First-principles data

1. Mn2SeTe (space group #59), same cell size and shape as Cd2SeTe: rSCAN density of states within about 0.2 eV of the Fermi energy 0.079 states/eV per atom, spin polarization around the Fermi energy 99.52 %, max. atomic spin moment ms 4.535 μ_B
2. Ag3In2 (space group #70): AM05 density of states within about 0.2 eV of the Fermi energy 0.297 states/eV per atom
3. Mg4In3Sn (space group #123): TPSS (remark: doubtful) density of states within about 0.2 eV of the Fermi energy 0.422 states/eV per atom
4. FePd6Au (space group #123): r²SCAN density of states within about 0.2 eV of the Fermi energy 0.794 states/eV per atom, spin polarization around the Fermi energy -44.38 %, max. atomic spin moment ms 3.447 μ_B
5. Ag7Ge (space group #225): GGA-PBEsol density of states within about 0.2 eV of the Fermi energy 0.272 states/eV per atom
6. SnSi5C2 (space group #25), [010], [100] shear strain component = +5.4%: r²SCAN density of states within about 0.2 eV of the Fermi energy 0.262 states/eV per atom, elastic strain energy 11.11 meV per atom, shear component of the stress tensor 4.302 GPa
7. Na5CuN2 (space group #139), uniaxially strained by -0.5% along [001]: WC density of states within about 0.2 eV of the Fermi energy 0.419 states/eV per atom, elastic strain energy 0.205 meV per atom, uniaxial stress (+ tensile, − compressive) -0.583 GPa
8. MnPtGa2 (space group #123): LDA (remark: not the ground state) density of states within about 0.2 eV of the Fermi energy 0.557 states/eV per atom, Fermi-surface average of vF 3.720 10⁵ m/s, spin polarization around the Fermi energy -41.38 %, max. atomic spin moment ms 2.277 μ_B
9. V6CO2 (space group #162): r2SCAN+rVV10 density of states within about 0.2 eV of the Fermi energy 0.757 states/eV per atom
10. Pd3Au2Ga2 (space group C2/m), -3% uniaxial strain along [001]: GGA-PBEsol (remark: doubtful: the cells may differ in a second way, such as a distortion that only some of them made, so their differences needn't come from the stated change) density of states within about 0.2 eV of the Fermi energy 0.344 states/eV per atom, elastic strain energy -1.118 meV per atom, uniaxial stress (+ tensile, − compressive) -0.467 GPa
11. Nb5VRhNi (space group Pmm2): r²SCAN density of states within about 0.2 eV of the Fermi energy 0.853 states/eV per atom
12. PtPd3Ni2Si3 (space group #38), (001) in-plane biaxial strain of +0.75%: vdW-DF2 density of states within about 0.2 eV of the Fermi energy 0.246 states/eV per atom